When SrBiSe2F (#129) is calculated with vdW-DF-C09, the mean electron mass is 0.13 m_e.
When Zn2Sn2SiGeO10 (C2) is calculated with LAK, the mean electron mass is 0.32 m_e.
We ran GLLB-SC on ordered Tl2Cd0.5Hg0.5Se2 (#10) (remark: doubtful) and found that its mean electron mass is 0.27 m_e.
When the rubidium silver iodide RbAgI2 (#119) is calculated with HSE06 hybrid DFT, the mean electron mass is 0.27 m_e.
When ordered CdS0.2Te0.8 (#8) is calculated with DFT (PBEsol) (remark: doubtful: the gap is so narrow that the bands may be inverted), the mean electron mass is 0.05 m_e.
When the rubidium potassium thallium iodide RbK2Tl3I6 (#12) is calculated with TPSS, the mean electron mass is 0.45 m_e.
We ran r2SCAN meta-GGA on Cs2NH5 (#8) and found that its mean electron mass is 0.94 m_e.
We ran DFT (PBEsol) on the francium yttrium lutetium sulfide Fr3Y2LuS6 (#12) (remark: doubtful) and found that its mean electron mass is 0.43 m_e.
We ran r2SCAN meta-GGA on GeSbTe (#52) and found that its mean electron mass is 0.41 m_e.
We ran rMGGAC on Ta2Te8ICl (P1) (remark: doubtful) and found that its mean electron mass is 0.55 m_e.
When Tl3OAt (P63/mmc) is calculated with DFT (PBEsol), the mean electron mass is 0.18 m_e.
We ran r2SCAN+D3(BJ) on a sheet of BiSeBr (P3m1) (2 layers) and found that its mean electron mass is 0.28 m_e.
We ran optB88-vdW on ordered Mg0.75Cd0.25TiN2 (#1) and found that its mean electron mass is 1.15 m_e.
We ran MS2 on ordered W0.5Mo0.5SeTe (#8) and found that its mean electron mass is 0.56 m_e.
When the calcium mercury iodide Ca2HgI4 (#166) is calculated with r2SCAN+rVV10, the mean electron mass is 0.82 m_e.
When HgB2C8N8 (#164) is calculated with DFT-LDA, the mean electron mass is 1.48 m_e.
When H3CdSI3 (#1) is calculated with HISS, the mean electron mass is 0.30 m_e.
We ran mTASK on ordered Al0.5Ga0.5P0.25As0.5Sb0.25 (#1) (remark: doubtful) and found that its mean electron mass is 0.33 m_e.
When ordered K0.5Na0.5HgBr3 (#148) is calculated with r2SCAN+SOC, the mean electron mass is 0.55 m_e.
When BSi2P (I-42d) is calculated with r2SCAN+D4 (remark: doubtful), the mean electron mass is 0.30 m_e.
When NaYSSe (#160) is calculated with r2SCAN meta-GGA, the mean electron mass is 0.54 m_e.
When an atomically thin sheet of barium bismuth oxide BaBi2O4 (#166) (3 ML) is calculated with HISS, the mean electron mass is 1.29 m_e.
We ran AM05 on an atomically thin sheet of zirconium fluoride ZrF4 (#68) (1L nanosheet) and found that its mean electron mass is 2.12 m_e.
We ran HLE16 on Cu2GeS2Te (#44) and found that its mean electron mass is 0.36 m_e.
We ran DFT (PBEsol) on MgCd2Zn5O8 (Pm) and found that its mean electron mass is 0.10 m_e.
We ran DFT-LDA on the rubidium magnesium antimonide RbMgSb (#129) and found that its mean electron mass is 0.27 m_e.
When ordered GeSe0.5Te0.5 (#26) is calculated with DFT-LDA, the mean electron mass is 0.24 m_e.
We ran DFT (PBEsol) on the rubidium selenide Rb2Se5 (#12) and found that its mean electron mass is 0.38 m_e.
We ran DFT (PBEsol) on CoPTe (#198) and found that its mean electron mass is 1.63 m_e.
When PbSb2O6-type CaSb2O6 is calculated with DFT (PBEsol), the mean electron mass is 0.39 m_e.
We ran r2SCAN meta-GGA on Sr5N2S2 (#12) and found that its mean electron mass is 0.32 m_e.
We ran HSE06 hybrid DFT on Cs4Rb4ZnHgBi4 (C2/m) and found that its mean electron mass is 0.24 m_e.